Calculated properties

With r2SCAN, we obtain for rhombohedral YMg$_2$Pt$_9$ in R$\bar{3}$m a mean Bader basin volume (Y) of 15.0 Å³, a mean Bader basin volume (Mg) of 6.3 Å³ and a mean Bader basin volume (Pt) of 20.4 Å³.